Simulation summary

- ordered Nb0.8Ta0.2N in I4/mmm, #139: DFT (r2SCAN) formation energy per atom -1.11 eV atom⁻¹
- rock-salt HfC, -1% biaxial strain in the (110) plane: DFT (PBEsol) (remark: doubtful) E(ε) − E(0) 4.339 meV per atom